DFT results

[r2SCAN+D3(BJ)] Cs2NaAlH6 in Fm-3m: calculated lowest direct band-gap energy E_dir = 3.245 eV